DFT results

nickel disilicide (Fm-3m, No. 225), CaF2-type, under pure shear stress on (001) along [100] by r²SCAN → d_min(Si–Si) at peak stress (neighbor pairs of the unstrained lattice) 2.39 Å, max. Si-Si interatomic distance at max. stress (zero-strain neighbor list) 3.03 Å, smallest nickel–silicon separation at maximum stress between atoms that were neighbours at zero strain 2.28 Å, maximum Ni–Si bond length at peak stress (bonds as defined in the unstrained crystal) 2.47 Å